When a substitutional Na impurity at the Sr site in alpha-Sr₂VO₄ (space group I4/mmm) (site fraction 1/10) is calculated with r²SCAN+D3(BJ) (remark: doubtful: it includes the strain energy of another functional's geometry), the substitution energy is 2.8 eV.
When a tetragonal Li₄IrO₅(1 1 0) slab (space group I4/m) (9.4 Å thin film) is calculated with DFT-r2SCAN, the work function is 4.7 eV.
We ran DFT-HSE06 on a substitutional Al impurity at the Zn site in orthorhombic Y₅AgZn₂ (space group Fmmm) (site fraction 1/8) and found that its substitution energy is -0.3 eV.
When Sb substituting for Bi in Mg2ScBiO6 (space group R3) (1 in 4) is calculated with PET-OMat-S+D3(BJ) (machine-learned potential), the substitution energy is -2.4 eV.
We ran SevenNet-0 (machine-learned potential) on hexagonal Y₃NiGa₃Sn₂ (space group P-62m) and found that its bulk modulus is 63 GPa.
When rhombohedral TlSnBr₃ (space group R3c) is calculated with DFT-HSE06, the calculated widest gap near the Fermi level is 1.930 eV and the calculated gap between filled and empty levels is 1.930 eV.
When a neutral H interstitial defect in tetragonal MgRhCu₂ (space group P4/mmm) (supercell of 32 atoms) is calculated with DFT-PBEsol, the density of states within about 0.4 eV of the Fermi level is 0.470 states/eV per atom.
We ran DFT-HSE06 on the neutral Ru vacancy (next to 4 Al and 4 Ti) in trigonal Ti₂TaRu₆Al₃ (space group P-3m1) (supercell of 36 atoms) and found that its density of states within about 0.4 eV of the Fermi level is 0.356 states/eV per atom.
We ran SCAN+rVV10 on a tetragonal YNbO₄(0 0 1) slab (13.6 Å thin film) (remark: doubtful: it includes the strain energy of another functional's geometry) and found that its surface energy is 1.2 J/m2.
When a substitutional Pd impurity at the Si site in orthorhombic MgCu₂SiS₄ (space group Pmn2₁) (site fraction 1/4) is calculated with TM (remark: doubtful: it includes the strain energy of another functional's geometry), the substitution energy is 2.9 eV.
We ran DFT-PBEsol on a rhombohedral Bi₂SbTe(11-20) slab (space group R-3m) (13.8 Å thin film) and found that its mean distance to the nearest neighbour is 3.005 Å, its distance between the film's outermost nuclei is 11.70 Å and its shortest distance between two atoms is 2.925 Å.
When hexagonal Y₆Ga₂Al (space group P-62m) is calculated with MACE-MPA-0 (machine-learned potential), the volume is 27 Å³/atom.
We ran DFT-r2SCAN on a tetragonal LaRhPF(1 0 0) slab (space group P4/nmm) (5.8 Å thin film) and found that its density of states within about 0.2 eV of the Fermi level is 0.522 states/eV per atom.
When rhombohedral Sc₂InS (space group R-3m) is calculated with DFT-PBEsol, the elastic constant C13 is 61.85 GPa, the elastic constant C33 is 139.9 GPa, the elastic constant C44 is 58.85 GPa, the Poisson's ratio (Hill average) is 0.262, the longitudinal speed of sound in a polycrystal is 5.448 km/s and the transverse speed of sound in a polycrystal is 3.093 km/s.
We ran DFT-r2SCAN on the (110) surface of Ta5Ru3 (space group P4/mmm) (11.2 Å film) and found that its mean distance to the nearest neighbour is 2.652 Å, its distance between the film's outermost nuclei is 9.154 Å and its shortest distance between two atoms is 2.526 Å.
When SrCaSiGeN2 (space group Pm) is calculated with N12, the density of states within about 0.4 eV of the Fermi level is 0.190 states/eV per atom.
We ran r²SCAN+D3(BJ) on a sheet of CaSn2O3 (space group Pnma) (1 layer) and found that its electron affinity is 2.6 eV.
We ran DFT-PBEsol on a neutral O vacancy (3-fold site) in Ca5Bi3O12 (space group P-62m) (40-atom cell, from the pure elements) and found that its defect formation energy is 2.0 eV.
When the (100) surface of SmRu2Si2 (space group I4/mmm) (4.2 Å film) is calculated with DFT (LDA) (remark: doubtful: it includes the strain energy of another functional's geometry), the surface energy is 2.3 J/m2.
When a monoclinic Hf₂RuSi₂(0 1 0) slab (space group C2/m) (4.0 Å thin film) is calculated with DFT-r2SCAN, the calculated band gap is 0.0 eV.
We ran DFT-HSE06 on an orthorhombic MgAu₆Zn₅(0 0 1) slab (space group Immm) (19.7 Å thin film) and found that its work function is 4.8 eV.
When the (100) surface of InSeO3F (space group P-1) (8.2 Å film) is calculated with TASK, the electron affinity is 3.2 eV.
We ran DFT-HSE06 on the (010) surface of Au3In4Sb2 (space group Immm) (7.0 Å film) (remark: doubtful: the cell's symmetry or starting geometry may have kept it from a lower structure) and found that its work function is 4.3 eV.
We ran r²SCAN+rVV10+SOC on a neutral N interstitial defect in tetragonal Mg₁₄InSn (space group P4/mmm) (vs. pure elements, 32 atoms/cell) (remark: doubtful: it includes the strain energy of another functional's geometry) and found that its defect formation energy is -1.8 eV.